Computed values

* Föppl-structure LiO, Cu_{Li} center (site 2 of 2), 25% Cu doping: r2SCAN meta-GGA (remark: doubtful) volume change per atom 3.465 %
* Co3Ni2Pt [C2/m, No. 12], (100) facet, t_film = 11.4 Å: HSE12s workfunction 3.89 eV
* As3Fe4PSe4 [P1, No. 1]: r2SCAN meta-GGA effective mass of electrons 2.21 m_e
* zircon-type CrO4Pr, (110) facet, t_film = 5.1 Å: DFT (PBEsol) computed band gap E_g 0.00 eV